Calculated properties

| crystal | space group | functional | remark | result |
|---|---|---|---|---|
| Li2PdGa | F-43m | r2SCAN, for the best-conducting or the mean polarisation | above a zero of ε1 at 4.36 eV that is too damped to count | lowest plasmon energy for the most conductive or the average polarisation 7.46 eV |
| rock-salt NaBr | Fm-3m | DD-RSH-CAM with spin-orbit coupling | - | calculated bandgap difference (lowest direct − fundamental, DD-RSH-CAM) 0.00 eV |